Calculated properties

Task: estimate the r2SCAN result for Pt3SmSi (P4mm, no. 99).
Answer: formation energy -1.17 eV/atom

Q: What does r2SCAN+U give for Ga2Co2Bi2O9 (Pbam, no. 55)?
A: The formation energy is -1.59 eV/atom.

Task: estimate the r2SCAN result for Ga3Ti5 (P63/mcm, no. 193).
Answer: density 5.66 g/cm³, energy above competing phases 26 meV/atom, cohesive energy 4.47 eV/atom and states at Fermi level 0.47 per eV per atom

Task: estimate the r2SCAN result for ZnS3 (P-421m, no. 113).
Answer: density 2.57 g/cm³, energy above competing phases 140 meV/atom and cohesive energy 2.93 eV/atom

Task: estimate the PBEsol result for SiC: 4H-SiC with 3 C and 1 H added, and 1 Si removed, in charge state +1, structure 521a68.
Answer: energy from the start -0.74 eV

Task: estimate the r2SCAN+rVV10 result for Bi7K3Se12 (P-3, no. 147).
Answer: density 5.74 g/cm³, energy above competing phases 109 meV/atom and cohesive energy 3.01 eV/atom

Task: estimate the PBEsol result for SiO2: α-quartz with 1 Al, 1 N and 1 H added, and 2 O and 1 Si removed, in charge state +2, structure d4346d.
Answer: energy from the start -0.47 eV

Task: estimate the PBEsol result for Si: silicon with 1 Al added and 3 Si removed, in charge state +1, structure 7d2b45.
Answer: energy from the start 0.00 eV